Computed values

With r²SCAN with HSE06 band edges, we obtain for a zirconium-on-yttrium substitution in S4 Sr1 Y2 in Pnma (Wyckoff 4c, x = 0.08, y = 0.25, z = 0.9) (remark: further charges may be stable) an emission FWHM at 300 K for hole capture in charge state 0 of 0.37 eV.

Calculations on interstitial F in zinc-blende InP in F-43m with DD-RSH-CAM yield a transition level ε(+/−) measured from the VBM of 0.38 eV and a transition level ε(+/−) measured down from the CBM of 1.08 eV.

With r²SCAN+rVV10, we obtain for Cl6 Cu2 Pt1 in R-3 an energy above hull (E$_{hull}$) of 29 meV atom⁻¹, a cohesive energy of 3.19 eV per atom, a mass density of 4.72 g/cm^3 and a ΔH$_{f}$ (incl. SOC) of -0.717 eV per atom.

Calculations on the (100) surface plane of ordered Sc$_{0.5}$Al$_{0.5}$N in Pmc2$_{1}$ (ScN-terminated, with AlN beneath, from the bulk band edges) with DFT-r2SCAN yield an E$_{vac}$ − E$_{VBM}$ of 3.3 eV.

Calculations on S on As's site in ZnAs in Pbca (in the growth that favours it most) with r²SCAN with HSE06 band edges yield a formation energy in the +1 charge state with the Fermi level at the valence band maximum of 1.19 eV, a formation energy in the 0 charge state with the Fermi level at the valence band maximum of 1.93 eV and a formation energy in the -1 charge state with the Fermi level at the valence band maximum of 2.33 eV.

With r²SCAN with HSE06 band edges, we obtain for a nitrogen-on-oxygen substitution in monoclinic zinc tungsten oxide (4g site at (0.24, 0.12, 0.6), under growth conditions most favorable to the defect) (remark: further charges may be stable) an E$_{form}$ (E$_{F}$ at midgap) of 2.23 eV.

Calculations on a defect pair of a nitrogen-on-sulfur substitution and a selenium-on-sulfur substitution in 2H-moly disulfide in P6$_{3}$/mmc with DFT-r2SCAN (remark: N_S–Se_S(-1) has its parts in two layers) yield an E$_{bind}$ (positive means attraction) for (N$_\text{S}$-Se$_\text{S}$)$^{-}$ formed from N$_\text{S}^{-}$ + Se$_\text{S}^{0}$ of 0.03 eV.

Calculations on a nitrogen-on-oxygen substitution in O9 Ta2 Te2 in P2$_{1}$/c (4e (0.28, 0.07, 0.91), under optimal growth conditions for forming this defect) with r²SCAN with HSE06 band edges yield a formation energy in the +3 charge state with the Fermi level at the valence band maximum of -1.64 eV, a formation energy in the +2 charge state with the Fermi level at the valence band maximum of 0.12 eV, a formation energy in the 0 charge state with the Fermi level at the valence band maximum of 4.17 eV and a formation energy in the -1 charge state with the Fermi level at the valence band maximum of 6.01 eV.